Simulation summary

According to optB86b-vdW on r²SCAN geometries, Hf migration by the vacancy mechanism in RuSi (Pm-3m) (on Si's site, paired with a vacancy of Si, rich limits set by the pure elements or spontaneous vacancies, ignoring other compounds) (remark: the same calculation in r2SCAN missed its lab check; diffusion in real samples may be far faster) has a Ru-rich activation energy for diffusion via equilibrium vacancies of 3.49 eV and a Si-rich activation energy for diffusion via equilibrium vacancies of 4.09 eV.
At the DFT-r2SCAN level, an O atom (bonded to 2 In and 2 Zn; 3.87 Å from the defect) at interstitial H (charge -1; as H on metal; nearest metals In at 1.9 Å, In at 2.5 Å, In at 2.5 Å, Zn at 2.5 Å and Ga at 2.7 Å) in a-InGaZnO (In:Ga:Zn = 2:1:3) (remark: such values missed their lab check; a learned potential made the glass; usually not the lowest form at this charge) shows a ¹⁷O QCC (C_Q) of -3.04 MHz and a quadrupolar asymmetry parameter ηQ of 0.87.
According to DFT-r2SCAN, an In atom (bonded to 5 O and 1 H; to 5 O without the defect; 1.98 Å from the defect) at interstitial H (charge -1; as H on metal; nearest metals In at 1.9 Å, In at 2.0 Å, In at 2.8 Å, In at 3.3 Å and In at 3.6 Å) in glassy In₂O₃ (remark: not checked against measurements; a learned potential made the glass; usually not the lowest form at this charge; without the cell's charged background, about 0.2 eV higher per unit of positive charge; with the core hole its sign may differ) has an In 1s binding energy shift without final-state effects, relative to the In average in the defect-free film of -0.36 eV and a defect-induced initial-state shift in the In 1s binding energy of the same atom of -0.24 eV.
According to PBEsol on HSE06 geometries, a Si dangling bond (backed by two Si and one O) with added F (charge 0; 0.1 Å into the amorphous SiO2 from the Si/SiO2 interface at the channel's lower face; nearest its centre are F at 0.8 Å, Si at 0.8 Å and O at 2.0 Å) in a stack of HfO₂/SiO₂ gate stack on Si(001) (remark: atoms' shifts narrowly missed their lab check; one small model of the interface) has an initial-state Si 2p binding energy shift due to the defect, for a single atom 3.9 Å from the defect centre of 0.02 eV, an initial-state O 1s binding energy shift due to the defect, for a single atom 4.0 Å from the defect centre of -0.01 eV, a defect-induced Si 2p BE shift without final-state effects (mean of 2 atoms 4.1 Å from the defect center) of 0.02 eV, an initial-state O 1s binding energy shift due to the defect, for a single atom 4.1 Å from the defect centre of 0.01 eV, an initial-state Si 2p binding energy shift due to the defect, for a single atom 4.2 Å from the defect centre of 0.01 eV and a defect-induced Si 2p core-level binding energy shift (initial-state approximation, single atom at 4.3 Å from the defect centre, lower-valued of 2 groups there) of -0.05 eV.